Task: estimate the HLE16 result for W substituting for Re in RbReO4 in I41/a (1 in 8).
Answer: net spin magnetization integrated over the cell 1.019 Bohr magnetons and largest local spin magnetic moment μ_spin 0.310 Bohr magnetons

Task: estimate the PBEsol result for As incorporated on the Mg sublattice (As_Mg) in antifluorite Mg2Ge (1 in 32) (remark: doubtful).
Answer: net spin magnetization integrated over the cell 0.205 Bohr magnetons and largest local spin magnetic moment μ_spin 0.033 Bohr magnetons

Task: estimate the SCAN+rVV10 result for Pb incorporated on the Al sublattice (Pb_Al) in LiZn2AlO4 in I-42m (1 in 5).
Answer: net spin magnetization integrated over the cell 1 Bohr magnetons and largest local spin magnetic moment μ_spin 0.159 Bohr magnetons

Q: What does r2SCAN give for Se substituting for I in CsCaI3 in R-3c (1 in 18)?
A: The net spin magnetization integrated over the cell is 1 Bohr magnetons and the largest local spin magnetic moment μ_spin is 0.671 Bohr magnetons.

Task: estimate the HSE06 result for C incorporated on the N sublattice (C_N) (site 2 of 4) in In2NP in P3m1 (1 in 12) (remark: doubtful).
Answer: net spin magnetization integrated over the cell 0.500 Bohr magnetons and largest local spin magnetic moment μ_spin 0.125 Bohr magnetons

Q: What does r²SCAN+rVV10 give for Cr incorporated on the vanadium sublattice (Cr_V) (site 3 of 3) in V3SnO8 in P1 (1 in 9)?
A: The net spin magnetization integrated over the cell is 10 Bohr magnetons and the largest local spin magnetic moment μ_spin is 2.500 Bohr magnetons.

Task: estimate the optB88-vdW result for a neutral Rb vacancy (V_Rb) (16-fold site) in Rb2NiAs2 in Cmcm (30-atom cell).
Answer: net spin magnetization integrated over the cell 1 Bohr magnetons and largest local spin magnetic moment μ_spin 0.229 Bohr magnetons

Q: What does r²SCAN+D3(BJ)-ATM give for a neutral interstitial Cu atom (Cu_i) in BaInVF6 in P3m1 (27-atom cell)?
A: The net spin magnetization integrated over the cell is 7 Bohr magnetons and the largest local spin magnetic moment μ_spin is 1.893 Bohr magnetons.

Q: What does MGGAC give for a neutral O interstitial in AcGaF6 in R-3m (24-atom cell)?
A: The net spin magnetization integrated over the cell is 2 Bohr magnetons and the largest local spin magnetic moment μ_spin is 1.428 Bohr magnetons.

Task: estimate the PBEsol result for Ag incorporated on the Ca sublattice (Ag_Ca) in CaO (1 in 27).
Answer: net spin magnetization integrated over the cell 1 Bohr magnetons and largest local spin magnetic moment μ_spin 0.325 Bohr magnetons

Task: estimate the r2SCAN result for Y incorporated on the Bi sublattice (Y_Bi) in rhombohedral BiFeO3 (1 in 8).
Answer: net spin magnetization integrated over the cell 0.000 Bohr magnetons and largest local spin magnetic moment μ_spin 3.904 Bohr magnetons

Task: estimate the r2SCAN result for Gd substituting for Sc in delafossite ScCuO2 in R-3m (1 in 7).
Answer: net spin magnetization integrated over the cell 7 Bohr magnetons and largest local spin magnetic moment μ_spin 6.898 Bohr magnetons

Q: What does optB88-vdW give for Te substituting for V in scheelite-type ScVO4 in I41/a (1 in 4)?
A: The net spin magnetization integrated over the cell is 1 Bohr magnetons and the largest local spin magnetic moment μ_spin is 0.410 Bohr magnetons.

Q: What does r²SCAN+D3(BJ)-ATM give for a neutral Zn vacancy (site 2 of 2) in Mg2Zn2STe3 in Pm (32-atom cell) (remark: doubtful: the moment doesn't fit the electron count, so bands are partly filled on this k-mesh)?
A: The net spin magnetization integrated over the cell is 1.25 Bohr magnetons and the largest local spin magnetic moment μ_spin is 0.205 Bohr magnetons.

Q: What does WC give for F incorporated on the O sublattice (F_O) (site 1 of 4) in MgHfTi2O7 in C2 (1 in 21)?
A: The net spin magnetization integrated over the cell is 1 Bohr magnetons and the largest local spin magnetic moment μ_spin is 0.634 Bohr magnetons.

Q: What does TASK give for As incorporated on the S sublattice (As_S) (next to 2 Au) in LaAuS2 in Pc (1 in 16)?
A: The net spin magnetization integrated over the cell is 0.999 Bohr magnetons.

Task: estimate the HSE06 result for Ga incorporated on the Cu sublattice (Ga_Cu) in chalcopyrite CuInTe2 (1 in 8) (remark: doubtful).
Answer: net spin magnetization integrated over the cell 0.000 Bohr magnetons

Q: What does LDA give for Se incorporated on the O sublattice (Se_O) in Cs2IrOCl5 in Cmcm (1 in 4)?
A: The net spin magnetization integrated over the cell is 6 Bohr magnetons and the largest local spin magnetic moment μ_spin is 0.906 Bohr magnetons.

Q: What does r2SCAN give for Na incorporated on the Rb sublattice (Na_Rb) in RbEuAsS3 in P21/c (1 in 4)?
A: The net spin magnetization integrated over the cell is 28 Bohr magnetons and the largest local spin magnetic moment μ_spin is 6.528 Bohr magnetons.

Task: estimate the r2SCAN result for a neutral P-on-Cd antisite defect (P_Cd) in BaCdP2O7 in P-1 (44-atom cell).
Answer: net spin magnetization integrated over the cell 1 Bohr magnetons and largest local spin magnetic moment μ_spin 0.264 Bohr magnetons

Q: What does r2SCAN give for Pd incorporated on the Cu sublattice (Pd_Cu) in chalcopyrite CuBSe2 (25% Pd)?
A: The net spin magnetization integrated over the cell is 0.969 Bohr magnetons and the largest local spin magnetic moment μ_spin is 0.417 Bohr magnetons.

Q: What does HLE16 give for a neutral interstitial Li atom (Li_i) in FePO4 in P-1 (36-atom cell) (remark: doubtful)?
A: The net spin magnetization integrated over the cell is 0.139 Bohr magnetons and the largest local spin magnetic moment μ_spin is 4.016 Bohr magnetons.

Q: What does r2SCAN give for F incorporated on the O sublattice (F_O) (5-fold site) in RbLiCrO4 in P31c (12.5% F)?
A: The net spin magnetization integrated over the cell is 1 Bohr magnetons and the largest local spin magnetic moment μ_spin is 0.839 Bohr magnetons.

Task: estimate the r²SCAN+rVV10 result for a neutral Mg vacancy (V_Mg) in LiMgFeO3 in C2 (36-atom cell).
Answer: net spin magnetization integrated over the cell 2 Bohr magnetons and largest local spin magnetic moment μ_spin 3.985 Bohr magnetons

Task: estimate the r2SCAN result for W incorporated on the Cu sublattice (W_Cu) in chalcostibite CuSbS2 (1 in 8).
Answer: net spin magnetization integrated over the cell 1 Bohr magnetons and largest local spin magnetic moment μ_spin 0.477 Bohr magnetons

Q: What does LDA give for W substituting for Re in K4Re2OCl10 in Fmmm (1 in 4) (remark: not the ground state; doubtful: the moment doesn't fit the electron count, so bands are partly filled on this k-mesh)?
A: The net spin magnetization integrated over the cell is 4.527 Bohr magnetons and the largest local spin magnetic moment μ_spin is 1.463 Bohr magnetons.

Q: What does LDA+U give for a neutral V vacancy in VAl4O7 in Cmcm (48-atom cell)?
A: The net spin magnetization integrated over the cell is 7 Bohr magnetons and the largest local spin magnetic moment μ_spin is 2.333 Bohr magnetons.

Q: What does HSE06 give for Nb substituting for Mo in CeMo6S8 in R-3 (1 in 12) (remark: doubtful: the moment doesn't fit the electron count, so bands are partly filled on this k-mesh)?
A: The net spin magnetization integrated over the cell is 1.5 Bohr magnetons and the largest local spin magnetic moment μ_spin is 0.975 Bohr magnetons.

Q: What does PBEsol give for a neutral O interstitial in CsRb2IrO4 in I-4m2 (32-atom cell)?
A: The net spin magnetization integrated over the cell is 8 Bohr magnetons and the largest local spin magnetic moment μ_spin is 0.743 Bohr magnetons.

Q: What does r2SCAN give for V substituting for Ag in chalcopyrite AgAlSe2 in I-42d (25% V)?
A: The net spin magnetization integrated over the cell is 3.958 Bohr magnetons and the largest local spin magnetic moment μ_spin is 3.011 Bohr magnetons.

Q: What does PBEsol give for Ru substituting for Nb in monoclinic AlNbO4 in C2/m (1 in 6)?
A: The net spin magnetization integrated over the cell is 3 Bohr magnetons and the largest local spin magnetic moment μ_spin is 1.420 Bohr magnetons.

Q: What does PBEsol give for Ge substituting for Nb in TlNbOF4 in C2 (1 in 4)?
A: The net spin magnetization integrated over the cell is 1 Bohr magnetons and the largest local spin magnetic moment μ_spin is 0.775 Bohr magnetons.